| Compound | Space group | Case | Theory | Remark | Result |
|---|---|---|---|---|---|
| CuAg$_2$Co$_2$ | - | (001) film, thickness ≈ 11 Å, indices referred to the ordered cell, Ru substituted for the outermost Ag | hybrid DFT (HSE06) | - | calculated energy band gap 0.00 eV |
| SrAuAs | P-6m2 | Cu substituting for Au (site 2 of 2), 1 in 12 | r2SCAN+SOC | doubtful: it includes the strain energy of another functional's geometry | energy of substitution 0.44 eV |